TiNiAg(1 1 0) surface [I4mm, tetragonal], t_film = 11.2 Å | DFT-r2SCAN | work function Φ: 4.49 eV
Ti₂In₅, slab model of the (100) surface, ~10 Å thick, outermost In replaced by Ga | HSE12s (remark: doubtful) | work function Φ: 3.81 eV
AlB₂(112̄0) surface [P6/mmm, hexagonal], t_film = 6.0 Å | WC | work function Φ: 4.89 eV
Sr₂Pd₂Ga(0 1 0) surface [C2/c, monoclinic], t_film = 11.9 Å | DFT-r2SCAN | work function Φ: 2.95 eV
BaCaAs2 [P-6m2], (11-20) surface, 7.1 Å film | GAM (remark: doubtful: the cells may differ in a second way, such as a distortion that only some of them made, so their differences needn't come from the stated change) | work function Φ: 2.69 eV
YCo₂BGe(1 0 0) surface [I4mm, tetragonal], t_film = 3.7 Å | DFT-PBEsol | work function Φ: 3.93 eV
MgY₂Se₃(1 0 0) surface [I4/mmm, tetragonal], t_film = 7.9 Å | DFT-HSE06 | work function Φ: 3.14 eV
In₄SbSe₃(1 0 0) surface [I4/mmm, tetragonal], t_film = 8.8 Å | DFT-HSE06 | work function Φ: 4.25 eV